DFT results

- Rb2NaInI3Cl (Pm, No. 6): r²SCAN (remark: doubtful: the cell and its end members may not have kept one structure) enthalpy of mixing ΔH_mix from the P2/m end members Rb2NaInI4 and Rb2NaInCl4 19.32 meV atom⁻¹